First-principles data

(101) surface of α-cristobalite SiO₂ with 4.9 Q³ silanols/nm², band of the O-H stretch of weakly hydrogen-bonded OH bonded to Si (one mode per cell) at the reacting site after the step O-HfCl3* + Me2NNH2 → O-HfCl2(NHNMe2)* + HCl (earlier: HfCl4 binds at O-H and loses Cl as HCl), in-plane cell area of 1.6 nm² by PBEsol (remark: not checked against measurements; the product may have lower forms; rough, from few k-points) → infrared intensity (per cell, summed over both in-plane directions) 290 km/mol